{"compound": "monoclinic zirconium tritelluride", "space_group": "P21/m, no. 11", "method": "r2SCAN+rVV10", "ΔH_f [eV atom⁻¹]": -0.83}
{"compound": "cubic Ba2PdAg", "space_group": "Fm-3m, no. 225", "method": "r2SCAN+rVV10", "ΔH_f [eV atom⁻¹]": -0.37}
{"compound": "tetragonal ScGa(PO4)2", "space_group": "I-4m2, no. 119", "method": "HSE06", "calculated direct band gap [eV]": 5.22}
{"compound": "CrB-type vanadium monoboride", "system": "(010) face", "method": "r2SCAN+rVV10", "E_vac − E_F [eV]": 3.97}